Calculated properties

MnZn4 (space group Im-3m) (ε_[001] = +2%, uniaxial) was studied in PBE (remark: not the ground state), where its largest spin moment on one atom equals 2.816 μB, its energy relative to the unstrained cell equals -0.876 meV/atom and its uniaxial stress, positive in tension equals 0.524 GPa.